ordered ZnS0.2Te0.8 in Imm2, no. 44 | DFT-r2SCAN | electron band mass: 0.14 m0
AISe in P42/m, no. 84 | DFT-r2SCAN | electron band mass: 0.41 m0
YPS in Fd-3m, no. 227, +0.5% uniaxial strain along [110] | mTASK (remark: doubtful) | electron band mass: 1.42 m0
S2As2O9 in P21/c, no. 14, at 0.5 GPa | r2SCAN+D3(BJ)+SOC (remark: doubtful) | electron band mass: 1.60 m0
In5GaAlP7 in R3m, +2.4% biaxial strain in the (0001) plane, other dimensions held | DFT-PBEsol | electron band mass: 0.07 m0
ordered Ba0.5Sr0.5PbTe2 in P2/m, no. 10 | SOGGA | electron band mass: 0.19 m0
titanium platinum sulfide (TiPt2S6) in R-3, no. 148, at 1.5 GPa | HSE06+D3 | electron band mass: 1.11 m0
barium hexafluoroplumbate(IV) in R-3, no. 148 | rev-vdW-DF2 | electron band mass: 0.76 m0